{"formula": "LiLuSn", "sg": "P6_3mc", "case": "r2SCAN-optimized geometry", "xc": "PBEsol + Boltzmann transport with a constant mean free path", "remark": "the same calculation in r2SCAN missed its lab check; a component's sign depends on the scattering that is assumed", "ordinary RH (B ∥ a, B → 0, 295 K) [×10⁻¹⁰ m³/C]": -1.14, "normal Hall coefficient at 295 K in a weak magnetic field parallel to c (negative for n-type conduction) [×10⁻¹⁰ m³/C]": 4.75, "direction-averaged ordinary low-field Hall coefficient RH at 295 K (negative for electrons) [×10⁻¹⁰ m³/C]": 0.820}
{"formula": "L12 Ni3Sn", "sg": "Pm-3m", "case": "r2SCAN-optimized geometry", "xc": "HSE06 + Boltzmann transport with a constant mean free path", "remark": "the same calculation in r2SCAN missed its lab check; the mean Hall coefficient's sign depends on the scattering that is assumed", "ordinary low-field Hall coefficient RH at 295 K (negative for electrons) [×10⁻¹⁰ m³/C]": 15.9}
{"formula": "C14 Laves phase Re2Y", "case": "r2SCAN-optimized geometry", "xc": "LAK + Boltzmann transport with a constant relaxation time", "remark": "the same calculation in r2SCAN missed its lab check on Hall coefficients for a constant mean free path; the mean Hall coefficient's sign depends on the scattering that is assumed", "ordinary RH (B ∥ a, B → 0, 295 K) [×10⁻¹⁰ m³/C]": -0.499, "normal Hall coefficient at 295 K in a weak magnetic field parallel to c (negative for n-type conduction) [×10⁻¹⁰ m³/C]": 6.54, "direction-averaged ordinary low-field Hall coefficient RH at 295 K (negative for electrons) [×10⁻¹⁰ m³/C]": 1.85}
{"formula": "BaMg2Pb2", "sg": "P4/nmm", "case": "r2SCAN structure", "xc": "HSE06 + Boltzmann transport with a constant mean free path", "remark": "the same calculation in r2SCAN missed its lab check; the mean Hall coefficient's sign depends on the scattering that is assumed; so anisotropic that a polycrystal's value can lie far from the mean; numerically unsure, as it hardly conducts in one direction", "ordinary RH (B ∥ a, B → 0, 295 K) [×10⁻¹⁰ m³/C]": 7.42, "normal Hall coefficient at 295 K in a weak magnetic field parallel to c (negative for n-type conduction) [×10⁻¹⁰ m³/C]": 4.16, "direction-averaged ordinary low-field Hall coefficient RH at 295 K (negative for electrons) [×10⁻¹⁰ m³/C]": 6.33}
{"formula": "zeta′-Au5Sn", "case": "r2SCAN-optimized geometry", "xc": "PBEsol + Boltzmann transport with a constant relaxation time", "remark": "the same calculation in r2SCAN missed its lab check on Hall coefficients for a constant mean free path; the mean Hall coefficient's sign depends on the scattering that is assumed", "ordinary RH (B ∥ a, B → 0, 295 K) [×10⁻¹⁰ m³/C]": -0.263, "normal Hall coefficient at 295 K in a weak magnetic field parallel to c (negative for n-type conduction) [×10⁻¹⁰ m³/C]": 0.698, "direction-averaged ordinary low-field Hall coefficient RH at 295 K (negative for electrons) [×10⁻¹⁰ m³/C]": 0.057}
{"formula": "rock-salt LuTe", "case": "r2SCAN-optimized geometry", "xc": "r2SCAN with spin–orbit coupling + Boltzmann transport with a constant mean free path", "remark": "the same calculation in r2SCAN missed its lab check; without dispersion, so weakly bound layers or chains may lie too far apart; the lattice has imaginary phonons at 295 K in one or more functionals", "ordinary low-field Hall coefficient RH at 295 K (negative for electrons) [×10⁻¹⁰ m³/C]": -2.53}
{"formula": "Ca2Sn6Zn3", "sg": "Cmcm", "case": "at the r2SCAN equilibrium geometry, lattice constants ordered c < a < b", "xc": "LAK + Boltzmann transport with a constant relaxation time", "remark": "the same calculation in r2SCAN missed its lab check on Hall coefficients for a constant mean free path; the mean Hall coefficient's sign depends on the scattering that is assumed", "ordinary RH (B ∥ a, B → 0, 295 K) [×10⁻¹⁰ m³/C]": 12.7, "normal Hall coefficient at 295 K (low field along b, negative for n-type conduction) [×10⁻¹⁰ m³/C]": -5.23, "normal Hall coefficient at 295 K in a weak magnetic field parallel to c (negative for n-type conduction) [×10⁻¹⁰ m³/C]": 8.59, "direction-averaged ordinary low-field Hall coefficient RH at 295 K (negative for electrons) [×10⁻¹⁰ m³/C]": 5.36}
{"formula": "C54 Ge2Ti", "case": "r2SCAN-optimized geometry with lattice parameters a < b < c", "xc": "r2SCAN + Boltzmann transport with a constant relaxation time", "remark": "this method missed its lab check on Hall coefficients for a constant mean free path; the mean Hall coefficient's sign depends on the scattering that is assumed", "ordinary RH (B ∥ a, B → 0, 295 K) [×10⁻¹⁰ m³/C]": -0.838, "normal Hall coefficient at 295 K (low field along b, negative for n-type conduction) [×10⁻¹⁰ m³/C]": -1.27, "normal Hall coefficient at 295 K in a weak magnetic field parallel to c (negative for n-type conduction) [×10⁻¹⁰ m³/C]": -1.23, "direction-averaged ordinary low-field Hall coefficient RH at 295 K (negative for electrons) [×10⁻¹⁰ m³/C]": -1.11}
{"formula": "RuSiTi", "sg": "Ima2", "case": "at the r2SCAN equilibrium geometry, lattice constants ordered c < a < b", "xc": "r2SCAN + Boltzmann transport with a constant relaxation time", "remark": "this method missed its lab check on Hall coefficients for a constant mean free path; a component's sign depends on the scattering that is assumed; so anisotropic that a polycrystal's value can lie far from the mean", "ordinary RH (B ∥ a, B → 0, 295 K) [×10⁻¹⁰ m³/C]": -4.16, "normal Hall coefficient at 295 K (low field along b, negative for n-type conduction) [×10⁻¹⁰ m³/C]": 8.29, "normal Hall coefficient at 295 K in a weak magnetic field parallel to c (negative for n-type conduction) [×10⁻¹⁰ m³/C]": -4.76, "direction-averaged ordinary low-field Hall coefficient RH at 295 K (negative for electrons) [×10⁻¹⁰ m³/C]": -0.208}
{"formula": "Au3Ga2Rb", "sg": "Pnma", "case": "structure optimized with r2SCAN, axes chosen so that a > c > b", "xc": "r2SCAN + Boltzmann transport with a constant mean free path", "remark": "this method missed its lab check; the bands' parts of the mean Hall coefficient nearly cancel, so unequal scattering could change even its sign; so anisotropic that a polycrystal's value can lie far from the mean", "ordinary RH (B ∥ a, B → 0, 295 K) [×10⁻¹⁰ m³/C]": -13.4, "normal Hall coefficient at 295 K (low field along b, negative for n-type conduction) [×10⁻¹⁰ m³/C]": 22.8, "normal Hall coefficient at 295 K in a weak magnetic field parallel to c (negative for n-type conduction) [×10⁻¹⁰ m³/C]": 4.53, "direction-averaged ordinary low-field Hall coefficient RH at 295 K (negative for electrons) [×10⁻¹⁰ m³/C]": 4.64}
{"formula": "CNb2", "sg": "P-3m1", "case": "r2SCAN-optimized geometry", "xc": "r2SCAN with spin–orbit coupling + Boltzmann transport with a constant mean free path", "remark": "the same calculation in r2SCAN missed its lab check; the lattice has imaginary phonons at 295 K in one or more functionals", "ordinary RH (B ∥ a, B → 0, 295 K) [×10⁻¹⁰ m³/C]": -20.4, "normal Hall coefficient at 295 K in a weak magnetic field parallel to c (negative for n-type conduction) [×10⁻¹⁰ m³/C]": -17.9, "direction-averaged ordinary low-field Hall coefficient RH at 295 K (negative for electrons) [×10⁻¹⁰ m³/C]": -19.6}
{"formula": "GaHf", "sg": "Pbcm", "case": "r2SCAN-relaxed structure, c < b < a", "xc": "PBEsol + Boltzmann transport with a constant relaxation time", "remark": "the same calculation in r2SCAN missed its lab check on Hall coefficients for a constant mean free path; so anisotropic that a polycrystal's value can lie far from the mean", "ordinary RH (B ∥ a, B → 0, 295 K) [×10⁻¹⁰ m³/C]": -6.39, "normal Hall coefficient at 295 K (low field along b, negative for n-type conduction) [×10⁻¹⁰ m³/C]": 2.20, "normal Hall coefficient at 295 K in a weak magnetic field parallel to c (negative for n-type conduction) [×10⁻¹⁰ m³/C]": -3.81, "direction-averaged ordinary low-field Hall coefficient RH at 295 K (negative for electrons) [×10⁻¹⁰ m³/C]": -2.66}
{"formula": "Cu", "sg": "Fm-3m", "case": "r2SCAN structure", "xc": "PBEsol + Boltzmann transport with a constant relaxation time", "remark": "the same calculation in r2SCAN missed its lab check on Hall coefficients for a constant mean free path", "ordinary low-field Hall coefficient RH at 295 K (negative for electrons) [×10⁻¹⁰ m³/C]": -0.453}
{"formula": "Ag5Ba", "sg": "P6/mmm", "case": "r2SCAN-optimized geometry", "xc": "r2SCAN + Boltzmann transport with a constant relaxation time", "remark": "this method missed its lab check on Hall coefficients for a constant mean free path; a component's sign depends on the scattering that is assumed; so anisotropic that a polycrystal's value can lie far from the mean", "ordinary RH (B ∥ a, B → 0, 295 K) [×10⁻¹⁰ m³/C]": 0.784, "normal Hall coefficient at 295 K in a weak magnetic field parallel to c (negative for n-type conduction) [×10⁻¹⁰ m³/C]": -4.93, "direction-averaged ordinary low-field Hall coefficient RH at 295 K (negative for electrons) [×10⁻¹⁰ m³/C]": -1.12}
{"formula": "K3Au5In", "sg": "Imma", "case": "r2SCAN structure, axes a < c < b", "xc": "HSE06 + Boltzmann transport with a constant relaxation time", "remark": "the same calculation in r2SCAN missed its lab check on Hall coefficients for a constant mean free path", "ordinary RH (B ∥ a, B → 0, 295 K) [×10⁻¹⁰ m³/C]": -17.6, "normal Hall coefficient at 295 K (low field along b, negative for n-type conduction) [×10⁻¹⁰ m³/C]": -7.19, "normal Hall coefficient at 295 K in a weak magnetic field parallel to c (negative for n-type conduction) [×10⁻¹⁰ m³/C]": -0.427, "direction-averaged ordinary low-field Hall coefficient RH at 295 K (negative for electrons) [×10⁻¹⁰ m³/C]": -8.39}
{"formula": "CaAg", "sg": "Cmcm", "case": "axes a < c < b", "xc": "RPBE + Boltzmann transport with electron-phonon scattering", "remark": "the same calculation in r2SCAN missed its lab check on Hall coefficients for a constant mean free path", "ordinary RH (B ∥ a, B → 0, 295 K) [×10⁻¹⁰ m³/C]": -0.921, "normal Hall coefficient at 295 K (low field along b, negative for n-type conduction) [×10⁻¹⁰ m³/C]": -0.594, "normal Hall coefficient at 295 K in a weak magnetic field parallel to c (negative for n-type conduction) [×10⁻¹⁰ m³/C]": -1.64, "direction-averaged ordinary low-field Hall coefficient RH at 295 K (negative for electrons) [×10⁻¹⁰ m³/C]": -1.05, "μ_Hall (295 K, e-ph scattering only, from direction-averaged quantities) [cm2/V·s]": 10}
{"formula": "L12 GaPt3", "case": "r2SCAN-optimized geometry", "xc": "r2SCAN with spin–orbit coupling + Boltzmann transport with a constant mean free path", "remark": "the same calculation in r2SCAN missed its lab check; the lattice has imaginary phonons at 295 K in one or more functionals", "ordinary low-field Hall coefficient RH at 295 K (negative for electrons) [×10⁻¹⁰ m³/C]": 1.57}
{"formula": "ZrCo2Si2", "sg": "I4/mmm", "case": "r2SCAN structure", "xc": "PBEsol + Boltzmann transport with a constant mean free path", "remark": "the same calculation in r2SCAN missed its lab check", "ordinary RH (B ∥ a, B → 0, 295 K) [×10⁻¹⁰ m³/C]": 0.507, "normal Hall coefficient at 295 K in a weak magnetic field parallel to c (negative for n-type conduction) [×10⁻¹⁰ m³/C]": -0.414, "direction-averaged ordinary low-field Hall coefficient RH at 295 K (negative for electrons) [×10⁻¹⁰ m³/C]": 0.200}
{"formula": "YRh3C", "sg": "Pm-3m", "case": "r2SCAN structure", "xc": "LAK + Boltzmann transport with a constant mean free path", "remark": "the same calculation in r2SCAN missed its lab check; the mean Hall coefficient's sign depends on the scattering that is assumed", "ordinary low-field Hall coefficient RH at 295 K (negative for electrons) [×10⁻¹⁰ m³/C]": -10.0}
{"formula": "fcc Ir", "sg": "Fm-3m", "case": "r2SCAN-optimized geometry", "xc": "HSE06 + Boltzmann transport with a constant relaxation time", "remark": "the same calculation in r2SCAN missed its lab check on Hall coefficients for a constant mean free path; the mean Hall coefficient's sign depends on the scattering that is assumed", "ordinary low-field Hall coefficient RH at 295 K (negative for electrons) [×10⁻¹⁰ m³/C]": 0.276}
{"formula": "NbBe12", "sg": "I4/mmm", "case": "r2SCAN structure", "xc": "r2SCAN with spin–orbit coupling + Boltzmann transport with a constant relaxation time", "remark": "the same calculation in r2SCAN missed its lab check on Hall coefficients for a constant mean free path", "ordinary RH (B ∥ a, B → 0, 295 K) [×10⁻¹⁰ m³/C]": 4.43, "normal Hall coefficient at 295 K in a weak magnetic field parallel to c (negative for n-type conduction) [×10⁻¹⁰ m³/C]": 9.26, "direction-averaged ordinary low-field Hall coefficient RH at 295 K (negative for electrons) [×10⁻¹⁰ m³/C]": 6.04}
{"formula": "LaPdO3", "sg": "Pnma", "case": "r2SCAN structure, axes c < a < b", "xc": "r2SCAN + Boltzmann transport with a constant relaxation time", "remark": "this method missed its lab check on Hall coefficients for a constant mean free path; the mean Hall coefficient's sign depends on the scattering that is assumed; so anisotropic that a polycrystal's value can lie far from the mean", "ordinary RH (B ∥ a, B → 0, 295 K) [×10⁻¹⁰ m³/C]": -0.482, "normal Hall coefficient at 295 K (low field along b, negative for n-type conduction) [×10⁻¹⁰ m³/C]": 2.30, "normal Hall coefficient at 295 K in a weak magnetic field parallel to c (negative for n-type conduction) [×10⁻¹⁰ m³/C]": 0.187, "direction-averaged ordinary low-field Hall coefficient RH at 295 K (negative for electrons) [×10⁻¹⁰ m³/C]": 0.670}
{"formula": "La2Cu2In", "sg": "P4/mbm", "case": "r2SCAN structure", "xc": "LAK + Boltzmann transport with a constant relaxation time", "remark": "the same calculation in r2SCAN missed its lab check on Hall coefficients for a constant mean free path; the mean Hall coefficient's sign depends on the scattering that is assumed", "ordinary RH (B ∥ a, B → 0, 295 K) [×10⁻¹⁰ m³/C]": -1.45, "normal Hall coefficient at 295 K in a weak magnetic field parallel to c (negative for n-type conduction) [×10⁻¹⁰ m³/C]": -0.791, "direction-averaged ordinary low-field Hall coefficient RH at 295 K (negative for electrons) [×10⁻¹⁰ m³/C]": -1.23}
{"formula": "Cd7Sc", "sg": "Cmcm", "case": "crystal structure from r2SCAN, cell edges a, c, b in order of increasing length", "xc": "LAK + Boltzmann transport with a constant mean free path", "remark": "the same calculation in r2SCAN missed its lab check; the mean Hall coefficient's sign depends on the scattering that is assumed", "ordinary RH (B ∥ a, B → 0, 295 K) [×10⁻¹⁰ m³/C]": 0.589, "normal Hall coefficient at 295 K (low field along b, negative for n-type conduction) [×10⁻¹⁰ m³/C]": -0.267, "normal Hall coefficient at 295 K in a weak magnetic field parallel to c (negative for n-type conduction) [×10⁻¹⁰ m³/C]": 1.16, "direction-averaged ordinary low-field Hall coefficient RH at 295 K (negative for electrons) [×10⁻¹⁰ m³/C]": 0.494}